Calculated properties

r²SCAN gives recoil-free γ-ray resonance absorption by tin-119 in Cu2MgSnSe4 (Pmn2_1, no. 31) an isomeric shift of Sn referred to CaSnO3 or SnO2 of 1.85 mm/s, a ΔEQ(Sn) of -0.07 mm/s, an EFG Vzz (Sn) of 0.81 ×10²¹ V/m² and an EFG asymmetry (Sn) of 0.70.
r²SCAN predicts that FeNi (P-6m2, no. 187) has a bare intraband plasma frequency ħω_p of 6.48 eV, a minimum principal-axis bare plasma energy ħω_p,min of 5.69 eV, an energy of the lowest plasmon mode of 10.02 eV, a plasmonic quality factor −ε1/ε2 at 633 nm of 0.39, a solar absorptance of an opaque sample of 34 % and a VLT (10 nm film) of 21 %.